Compound & Symmetry & Functional & Volume per atom [Å3/atom] \\
\hline
V4Os & P42/m & DFT-r2SCAN & 13.4 \\
cubic RaPo & #225 & r2SCAN+rVV10 & 49.6 \\